First-principles data

At the HSE06 + spin-orbit coupling level, electrons in Sr2AuAs (space group Fm-3m) shows a Seebeck coefficient at 600 K (doping 1e+18 per cm³) of -603 μV/K, a Seebeck coefficient at 600 K (doping 1e+19 per cm³) of -412 μV/K, a Seebeck coefficient at 600 K (doping 1e+20 per cm³) of -224 μV/K and a Seebeck coefficient at 600 K (doping 1e+21 per cm³) of -86 μV/K.

At the r2SCAN + spin-orbit coupling level, hole carriers in TaRhSi (space group Pnma) (remark: The undoped crystal's own electrons and holes change the coefficient by 10 μV/K or more up to 10²¹ per cm³ at 300 K, up to 10²¹ at 600 K and up to 10²¹ at 900 K, and the second set's often at heavier doping and lower temperature too. Those values hang on the overlap, and on giving electrons and holes the same relaxation time. HSE06 gives these bands no gap) shows a Seebeck coefficient at 600 K (doping 1e+18 per cm³) of 8 μV/K, a Seebeck coefficient at 600 K (doping 1e+19 per cm³) of 8 μV/K, a Seebeck coefficient at 600 K (doping 1e+20 per cm³) of 9 μV/K and a Seebeck coefficient at 600 K (doping 1e+21 per cm³) of 14 μV/K.

At the r2SCAN + spin-orbit coupling level, hole carriers in lithium nitrate (LiNO3) (space group R-3c) shows a Seebeck coefficient at 600 K (doping 1e+18 per cm³) of 895 μV/K, a Seebeck coefficient at 600 K (doping 1e+19 per cm³) of 697 μV/K, a Seebeck coefficient at 600 K (doping 1e+20 per cm³) of 499 μV/K and a Seebeck coefficient at 600 K (doping 1e+21 per cm³) of 299 μV/K.

At the HSE06 + spin-orbit coupling level, n-type carriers in cuprite red copper oxide shows a Seebeck coefficient at 600 K (doping 1e+18 per cm³) of -565 μV/K, a Seebeck coefficient at 600 K (doping 1e+19 per cm³) of -368 μV/K, a Seebeck coefficient at 600 K (doping 1e+20 per cm³) of -181 μV/K and a Seebeck coefficient at 600 K (doping 1e+21 per cm³) of -62 μV/K.

At the HSE level, hole carriers in NaCl-type terbium monoarsenide shows a Seebeck coefficient at 600 K (doping 1e+18 per cm³) of -10 μV/K, a Seebeck coefficient at 600 K (doping 1e+19 per cm³) of -10 μV/K, a Seebeck coefficient at 600 K (doping 1e+20 per cm³) of -7 μV/K and a Seebeck coefficient at 600 K (doping 1e+21 per cm³) of 24 μV/K.

According to HSE06 + spin-orbit coupling, hole carriers in hexagonal tungstia (space group P6/mmm) has a Seebeck coefficient at 600 K (doping 1e+18 per cm³) of 779 μV/K, a Seebeck coefficient at 600 K (doping 1e+19 per cm³) of 581 μV/K, a Seebeck coefficient at 600 K (doping 1e+20 per cm³) of 383 μV/K and a Seebeck coefficient at 600 K (doping 1e+21 per cm³) of 185 μV/K.

At the r2SCAN + spin-orbit coupling level, electrons in Na2ZnAlF7 (space group Imma) shows a Seebeck coefficient at 600 K (doping 1e+18 per cm³) of -508 μV/K, a Seebeck coefficient at 600 K (doping 1e+19 per cm³) of -312 μV/K and a Seebeck coefficient at 600 K (doping 1e+20 per cm³) of -134 μV/K.

At the HSE06 + spin-orbit coupling level, electrons in Y2GeTaN5 (space group Cmc21) shows a Seebeck coefficient at 600 K (doping 1e+18 per cm³) of -497 μV/K, a Seebeck coefficient at 600 K (doping 1e+19 per cm³) of -302 μV/K and a Seebeck coefficient at 600 K (doping 1e+20 per cm³) of -130 μV/K.

According to r2SCAN + spin-orbit coupling, hole carriers in silver gallium ditelluride (AgGaTe2) (space group I-42d) (remark: The undoped crystal's own electrons and holes change the coefficient by 10 μV/K or more up to 10¹⁸ per cm³ at 900 K, and the second set's often at heavier doping and lower temperature too. Those values hang on the gap, and on giving electrons and holes the same relaxation time. r2SCAN usually makes a gap too narrow. HSE06 gives these bands a gap of 1.05 eV) has a Seebeck coefficient at 600 K (doping 1e+18 per cm³) of 515 μV/K, a Seebeck coefficient at 600 K (doping 1e+19 per cm³) of 325 μV/K, a Seebeck coefficient at 600 K (doping 1e+20 per cm³) of 166 μV/K and a Seebeck coefficient at 600 K (doping 1e+21 per cm³) of 61 μV/K.

According to HSE06 + spin-orbit coupling, holes in Pb3GeO5 (space group P21) has a Seebeck coefficient at 600 K (doping 1e+18 per cm³) of 680 μV/K, a Seebeck coefficient at 600 K (doping 1e+19 per cm³) of 482 μV/K, a Seebeck coefficient at 600 K (doping 1e+20 per cm³) of 289 μV/K and a Seebeck coefficient at 600 K (doping 1e+21 per cm³) of 120 μV/K.

At the r2SCAN + spin-orbit coupling level, n-type carriers in GeNb2O6 (space group C2/c) shows a Seebeck coefficient at 600 K (doping 1e+18 per cm³) of -752 μV/K, a Seebeck coefficient at 600 K (doping 1e+19 per cm³) of -554 μV/K, a Seebeck coefficient at 600 K (doping 1e+20 per cm³) of -356 μV/K and a Seebeck coefficient at 600 K (doping 1e+21 per cm³) of -165 μV/K.

According to HSE06 + spin-orbit coupling, hole carriers in InSbSe3 (space group Cmc2_1) has a Seebeck coefficient at 600 K (doping 1e+18 per cm³) of 550 μV/K, a Seebeck coefficient at 600 K (doping 1e+19 per cm³) of 371 μV/K, a Seebeck coefficient at 600 K (doping 1e+20 per cm³) of 204 μV/K and a Seebeck coefficient at 600 K (doping 1e+21 per cm³) of 75 μV/K.

According to r2SCAN + spin-orbit coupling, holes in MgInF3 (space group C2/m) has a Seebeck coefficient at 600 K (doping 1e+18 per cm³) of 740 μV/K, a Seebeck coefficient at 600 K (doping 1e+19 per cm³) of 541 μV/K, a Seebeck coefficient at 600 K (doping 1e+20 per cm³) of 344 μV/K and a Seebeck coefficient at 600 K (doping 1e+21 per cm³) of 153 μV/K.

At the HSE06 + spin-orbit coupling level, holes in chalcopyrite MgSiN2 (space group I-42d) shows a Seebeck coefficient at 600 K (doping 1e+18 per cm³) of 809 μV/K, a Seebeck coefficient at 600 K (doping 1e+19 per cm³) of 611 μV/K, a Seebeck coefficient at 600 K (doping 1e+20 per cm³) of 414 μV/K and a Seebeck coefficient at 600 K (doping 1e+21 per cm³) of 228 μV/K.

According to r2SCAN + spin-orbit coupling, n-type carriers in LaAgZnAs2 (space group P3m1) (remark: The undoped crystal's own electrons and holes change the coefficient by 10 μV/K or more up to 10¹⁸ per cm³ at 600 K and up to 10¹⁹ at 900 K, and the second set's often at heavier doping and lower temperature too. Those values hang on the gap, and on giving electrons and holes the same relaxation time. r2SCAN usually makes a gap too narrow. HSE06 gives these bands a gap of 0.71 eV) has a Seebeck coefficient at 600 K (doping 1e+18 per cm³) of -543 μV/K, a Seebeck coefficient at 600 K (doping 1e+19 per cm³) of -411 μV/K, a Seebeck coefficient at 600 K (doping 1e+20 per cm³) of -250 μV/K and a Seebeck coefficient at 600 K (doping 1e+21 per cm³) of -122 μV/K.

At the HSE06 + spin-orbit coupling level, holes in ζ-V2O5 (space group C2/m) (remark: The holes are so heavy that they may hop rather than move in bands, which the calculation assumes) shows a Seebeck coefficient at 600 K (doping 1e+18 per cm³) of 752 μV/K, a Seebeck coefficient at 600 K (doping 1e+19 per cm³) of 553 μV/K, a Seebeck coefficient at 600 K (doping 1e+20 per cm³) of 354 μV/K and a Seebeck coefficient at 600 K (doping 1e+21 per cm³) of 149 μV/K.

According to r2SCAN + spin-orbit coupling, electrons in CuGaSnSe4 (space group I-4) (remark: The undoped crystal's own electrons and holes change the coefficient by 10 μV/K or more up to 10¹⁸ per cm³ at 900 K, and the second set's often at heavier doping and lower temperature too. Those values hang on the gap, and on giving electrons and holes the same relaxation time. r2SCAN usually makes a gap too narrow. HSE06 gives these bands a gap of 1.31 eV) has a Seebeck coefficient at 600 K (doping 1e+18 per cm³) of -356 μV/K, a Seebeck coefficient at 600 K (doping 1e+19 per cm³) of -185 μV/K and a Seebeck coefficient at 600 K (doping 1e+20 per cm³) of -116 μV/K.

At the r2SCAN + spin-orbit coupling level, n-type carriers in ZrPtGe (space group Pnma) (remark: The undoped crystal's own electrons and holes change the coefficient by 10 μV/K or more up to 10²⁰ per cm³ at 300 K, up to 10²⁰ at 600 K and up to 10²¹ at 900 K, and the second set's often at heavier doping and lower temperature too. Those values hang on the overlap, and on giving electrons and holes the same relaxation time. HSE06 gives these bands no gap) shows a Seebeck coefficient at 600 K (doping 1e+18 per cm³) of -21 μV/K, a Seebeck coefficient at 600 K (doping 1e+19 per cm³) of -23 μV/K, a Seebeck coefficient at 600 K (doping 1e+20 per cm³) of -37 μV/K and a Seebeck coefficient at 600 K (doping 1e+21 per cm³) of -58 μV/K.

According to r2SCAN + spin-orbit coupling, n-type carriers in PbFCl-type barium hydride chloride has a Seebeck coefficient at 600 K (doping 1e+18 per cm³) of -510 μV/K, a Seebeck coefficient at 600 K (doping 1e+19 per cm³) of -314 μV/K and a Seebeck coefficient at 600 K (doping 1e+20 per cm³) of -136 μV/K.

According to r2SCAN + spin-orbit coupling, holes in SrCuSbOSe2 (space group P21/m) (remark: The undoped crystal's own electrons and holes change the coefficient by 10 μV/K or more up to 10¹⁸ per cm³ at 900 K, and the second set's often at heavier doping and lower temperature too. Those values hang on the gap, and on giving electrons and holes the same relaxation time. r2SCAN usually makes a gap too narrow. HSE06 gives these bands a gap of 1.78 eV) has a Seebeck coefficient at 600 K (doping 1e+18 per cm³) of 769 μV/K, a Seebeck coefficient at 600 K (doping 1e+19 per cm³) of 571 μV/K, a Seebeck coefficient at 600 K (doping 1e+20 per cm³) of 373 μV/K and a Seebeck coefficient at 600 K (doping 1e+21 per cm³) of 178 μV/K.

At the r2SCAN + spin-orbit coupling level, holes in Zn2InTaN4 (space group Pmn21) shows a Seebeck coefficient at 600 K (doping 1e+18 per cm³) of 673 μV/K, a Seebeck coefficient at 600 K (doping 1e+19 per cm³) of 476 μV/K, a Seebeck coefficient at 600 K (doping 1e+20 per cm³) of 286 μV/K and a Seebeck coefficient at 600 K (doping 1e+21 per cm³) of 134 μV/K.

According to HSE06 + spin-orbit coupling, electrons in In5As3S3 (space group Pmm2) has a Seebeck coefficient at 600 K (doping 1e+18 per cm³) of -319 μV/K, a Seebeck coefficient at 600 K (doping 1e+19 per cm³) of -144 μV/K and a Seebeck coefficient at 600 K (doping 1e+20 per cm³) of -46 μV/K.

According to r2SCAN + spin-orbit coupling, n-type carriers in half-Heusler TaCoSn (remark: The undoped crystal's own electrons and holes change the coefficient by 10 μV/K or more up to 10¹⁸ per cm³ at 900 K, and the second set's often at heavier doping and lower temperature too. Those values hang on the gap, and on giving electrons and holes the same relaxation time. HSE06 gives these bands a gap of 1.44 eV) has a Seebeck coefficient at 600 K (doping 1e+18 per cm³) of -700 μV/K, a Seebeck coefficient at 600 K (doping 1e+19 per cm³) of -502 μV/K, a Seebeck coefficient at 600 K (doping 1e+20 per cm³) of -307 μV/K and a Seebeck coefficient at 600 K (doping 1e+21 per cm³) of -135 μV/K.

According to HSE06 + spin-orbit coupling, hole carriers in indium(I) tetrafluoroborate (InBF4) (space group Pmn2_1) has a Seebeck coefficient at 600 K (doping 1e+18 per cm³) of 819 μV/K, a Seebeck coefficient at 600 K (doping 1e+19 per cm³) of 620 μV/K, a Seebeck coefficient at 600 K (doping 1e+20 per cm³) of 422 μV/K and a Seebeck coefficient at 600 K (doping 1e+21 per cm³) of 224 μV/K.

At the HSE06 + spin-orbit coupling level, hole carriers in Sc2AlF9 (space group P-3m1) shows a Seebeck coefficient at 600 K (doping 1e+18 per cm³) of 860 μV/K, a Seebeck coefficient at 600 K (doping 1e+19 per cm³) of 662 μV/K, a Seebeck coefficient at 600 K (doping 1e+20 per cm³) of 463 μV/K and a Seebeck coefficient at 600 K (doping 1e+21 per cm³) of 264 μV/K.

According to HSE06 + spin-orbit coupling, hole carriers in Cu2Al2Te3S (space group C2) has a Seebeck coefficient at 600 K (doping 1e+18 per cm³) of 562 μV/K, a Seebeck coefficient at 600 K (doping 1e+19 per cm³) of 368 μV/K, a Seebeck coefficient at 600 K (doping 1e+20 per cm³) of 204 μV/K and a Seebeck coefficient at 600 K (doping 1e+21 per cm³) of 102 μV/K.

At the HSE06 + spin-orbit coupling level, hole carriers in Ba3YScS6 (space group R-3c) shows a Seebeck coefficient at 600 K (doping 1e+18 per cm³) of 763 μV/K, a Seebeck coefficient at 600 K (doping 1e+19 per cm³) of 565 μV/K, a Seebeck coefficient at 600 K (doping 1e+20 per cm³) of 369 μV/K and a Seebeck coefficient at 600 K (doping 1e+21 per cm³) of 186 μV/K.

At the HSE06 + spin-orbit coupling level, hole carriers in KLi6TaO6 (space group R-3m) shows a Seebeck coefficient at 600 K (doping 1e+18 per cm³) of 710 μV/K, a Seebeck coefficient at 600 K (doping 1e+19 per cm³) of 513 μV/K, a Seebeck coefficient at 600 K (doping 1e+20 per cm³) of 320 μV/K and a Seebeck coefficient at 600 K (doping 1e+21 per cm³) of 170 μV/K.

According to r2SCAN + spin-orbit coupling, hole carriers in gittinsite (CaZrSi2O7) has a Seebeck coefficient at 600 K (doping 1e+18 per cm³) of 796 μV/K, a Seebeck coefficient at 600 K (doping 1e+19 per cm³) of 598 μV/K, a Seebeck coefficient at 600 K (doping 1e+20 per cm³) of 400 μV/K and a Seebeck coefficient at 600 K (doping 1e+21 per cm³) of 206 μV/K.

According to HSE, electrons in monoclinic Dy2O3 (space group C2/m) has a Seebeck coefficient at 600 K (doping 1e+18 per cm³) of -589 μV/K, a Seebeck coefficient at 600 K (doping 1e+19 per cm³) of -392 μV/K, a Seebeck coefficient at 600 K (doping 1e+20 per cm³) of -205 μV/K and a Seebeck coefficient at 600 K (doping 1e+21 per cm³) of -76 μV/K.

According to HSE06 + spin-orbit coupling, hole carriers in Cs3(B12H12)Br (space group R-3m) has a Seebeck coefficient at 600 K (doping 1e+18 per cm³) of 761 μV/K, a Seebeck coefficient at 600 K (doping 1e+19 per cm³) of 563 μV/K, a Seebeck coefficient at 600 K (doping 1e+20 per cm³) of 364 μV/K and a Seebeck coefficient at 600 K (doping 1e+21 per cm³) of 164 μV/K.

According to r2SCAN + spin-orbit coupling, hole carriers in Sr5CaSe6 (space group C2/m) has a Seebeck coefficient at 600 K (doping 1e+18 per cm³) of 598 μV/K, a Seebeck coefficient at 600 K (doping 1e+19 per cm³) of 400 μV/K, a Seebeck coefficient at 600 K (doping 1e+20 per cm³) of 212 μV/K and a Seebeck coefficient at 600 K (doping 1e+21 per cm³) of 79 μV/K.